Computed values

compound, space group, system, method, result
(101)-oriented ThCr2Si2-type BaRu2As2 surface, -, d_slab = 11.8 Å, r²SCAN, ⟨dNN⟩ 2.603 Å; extent of the slab's atomic coordinates along the surface normal 10.64 Å; separation of the closest pair of atoms 2.370 Å
Nb3MoRu, Cmcm, "(010) surface, 16.1 Å film", r²SCAN, ⟨dNN⟩ 2.723 Å; extent of the slab's atomic coordinates along the surface normal 14.24 Å; separation of the closest pair of atoms 2.681 Å
Nb6Mo5Co, Immm, "(001) surface, 20.2 Å film", r²SCAN, ⟨dNN⟩ 2.719 Å; extent of the slab's atomic coordinates along the surface normal 18.02 Å; separation of the closest pair of atoms 2.659 Å
tetragonal tantalum antimonide (Ta5Sb4), I4/m, "(001) slab, d_slab = 5.3 Å", r²SCAN, ⟨dNN⟩ 2.738 Å; extent of the slab's atomic coordinates along the surface normal 4.294 Å; separation of the closest pair of atoms 2.629 Å
hexagonal titanium indium tin carbide (Ti4InSnC2), P-6m2, "(11-20) slab, d_slab = 7.8 Å", r²SCAN, ⟨dNN⟩ 2.268 Å; extent of the slab's atomic coordinates along the surface normal 6.718 Å; separation of the closest pair of atoms 1.997 Å
(100)-oriented tetragonal UAsTe surface, P4/nmm, d_slab = 10.2 Å, GGA-PBEsol, ⟨dNN⟩ 2.897 Å; extent of the slab's atomic coordinates along the surface normal 8.431 Å; separation of the closest pair of atoms 2.732 Å
intermetallic RhPd, -, "(0001) slab, thickness ≈ 9 Å, indexed as {0001} in the underlying hexagonal cell, Li substituted for the outermost Pd", GGA-PBEsol, ⟨dNN⟩ 2.566 Å; thickness between the outermost atoms 6.217 Å; distance from a substituent to the closest unsubstituted atom of the slab 2.566 Å
(110)-oriented tetragonal intermetallic MgPd5Ag4 surface, P4/mmm, d_slab = 4.5 Å, r²SCAN, ⟨dNN⟩ 2.707 Å; extent of the slab's atomic coordinates along the surface normal 2.676 Å; separation of the closest pair of atoms 2.650 Å
monoclinic hafnium platinum silicide (HfPtSi), P21/m, "(010) slab, d_slab = 3.9 Å", r²SCAN, ⟨dNN⟩ 2.494 Å; extent of the slab's atomic coordinates along the surface normal 3.410 Å; separation of the closest pair of atoms 2.362 Å
(110)-oriented monoclinic intermetallic ScNiAl4 surface, P21/m, d_slab = 11.4 Å, r²SCAN, ⟨dNN⟩ 2.481 Å; extent of the slab's atomic coordinates along the surface normal 10.66 Å; separation of the closest pair of atoms 2.288 Å
(10-11)-oriented rhombohedral intermetallic Ir3Zn2 surface, R-3m, d_slab = 4.7 Å, GGA-PBEsol, ⟨dNN⟩ 2.509 Å; extent of the slab's atomic coordinates along the surface normal 4.489 Å; separation of the closest pair of atoms 2.461 Å
(100)-oriented tetragonal intermetallic PtPd3Ni4 surface, I4/mmm, d_slab = 7.5 Å, r²SCAN, ⟨dNN⟩ 2.550 Å; extent of the slab's atomic coordinates along the surface normal 5.974 Å; separation of the closest pair of atoms 2.493 Å